- KPbP [P63mc], (11-20) surface, 8.3 Å film: LDA (remark: doubtful: it includes the strain energy of another functional's geometry) surface energy 0.5 J/m2